DFT results

* CrPd14Ag (P4/mmm), neutral Pd vacancy (site 4 of 5), 32-atom cell: HSEsol density of states N(E) averaged over approximately E_F ± 0.4 eV 0.619 states/eV per atom, electron spin polarization in an energy window around E_F -57.99 %, total spin magnetic moment of the cell 0.517 Bohr magnetons, highest spin magnetic moment among all atomic sites 3.534 Bohr magnetons
* Fe2Si (diiron silicide) (P-3m1): r2SCAN (remark: doubtful) density of states N(E) averaged over approximately E_F ± 0.4 eV 0.417 states/eV per atom, electron spin polarization in an energy window around E_F 34.57 %, highest spin magnetic moment among all atomic sites 2.801 Bohr magnetons
* Mn3GaVSe8 (R3m): r2SCAN density of states N(E) averaged over approximately E_F ± 0.4 eV 0.393 states/eV per atom, electron spin polarization in an energy window around E_F 95.98 %, highest spin magnetic moment among all atomic sites 3.856 Bohr magnetons
* NbSi4C5 (P3m1), V_{Si}^0 (site 4 of 4), 70-site supercell: optB88-vdW density of states N(E) averaged over approximately E_F ± 0.4 eV 0.296 states/eV per atom
* Pt4AgPdGe2 (Cm): PBEsol density of states N(E) averaged over approximately E_F ± 0.4 eV 0.364 states/eV per atom, mixing energy relative to Pt2PdGe and Pt2AgGe in the C2/m structure 4.184 meV per atom
* La2Pd6B (P-3m1), B_{i}^0, 27-site supercell: PBEsol density of states N(E) averaged over approximately E_F ± 0.4 eV 0.299 states/eV per atom
* CuMnSnSe4 (Imma), Ne_{i}^0, 28-site supercell: PBEsol density of states N(E) averaged over approximately E_F ± 0.4 eV 0.372 states/eV per atom, electron spin polarization in an energy window around E_F -9.57 %, total spin magnetic moment of the cell 11.28 Bohr magnetons, highest spin magnetic moment among all atomic sites 3.405 Bohr magnetons
* Pt6Cu2Zn (Fmmm): HISS density of states N(E) averaged over approximately E_F ± 0.4 eV 0.469 states/eV per atom